{"compound": "Ag₂CdGeS₂Se₂", "space_group": "Fmm2", "method": "HSE", "theoretical band gap Eg [eV]": 1.18}
{"compound": "AgInSn", "space_group": "R-3m", "method": "BEEF-vdW", "DOS within ~0.2 eV of EF [states/eV per atom]": 0.421}
{"compound": "YHfPt₄Al₂", "space_group": "P-6m2", "method": "r²SCAN", "basal-plane resistivity due to electron-phonon scattering at 300 K [uOhm cm]": 16.64, "phonon-limited resistivity along the c axis at 300 K [uOhm cm]": 53.41, "λep": 0.385, "electron mean free path λ (300 K) [nm]": 7.601}
{"compound": "ZrAg₂In₄", "space_group": "P4/mmm", "method": "PET-MAD-S 1.6 (machine-learned potential)", "stiffness matrix element C44 [GPa]": 29.80, "ν_VRH": 0.315, "longitudinal wave speed cL in a polycrystal [km s⁻¹]": 3.613, "vt (polycrystal) [km s⁻¹]": 1.877, "Debye temperature from elastic wave velocities [K]": 223.1}
{"compound": "Ba3In2Zn", "space_group": "P4/mmm", "method": "HSE", "remark": "doubtful", "DOS within ~0.2 eV of EF [states/eV per atom]": 0.673}
{"compound": "HgGa₂S₂Se₂", "space_group": "C2", "system": "strained +3% in shear between [100] and [010]", "method": "GGA-PBEsol", "lowest zone-centre optic mode frequency (negative when imaginary) [cm-1]": 48.85}
{"compound": "O", "space_group": "C2/m", "method": "rVV10", "theoretical band gap Eg [eV]": 0.95}
{"compound": "ZrS₂", "space_group": "R-3m", "method": "r2SCAN+D3(BJ)", "volume per atom [Å^3/atom]": 22.9}
{"compound": "ZrCu6Al", "space_group": "P4/mmm", "method": "MACE-MPA-0 (machine-learned potential)", "bulk modulus B0 [GPa]": 130}
{"compound": "La4Sc", "space_group": "R-3m", "system": "at 2 GPa", "method": "DFT-LDA", "DOS within ~0.2 eV of EF [states/eV per atom]": 1.705}
{"compound": "InSiP", "space_group": "R3m", "method": "GGA-PBEsol", "ΔHf [eV per atom]": -0.09}
{"compound": "MnFe₂Ni", "space_group": "P4/mmm", "system": "pressure: 2.5 GPa", "method": "LDA+SOC", "net spin moment [μ_B/atom]": 1.57}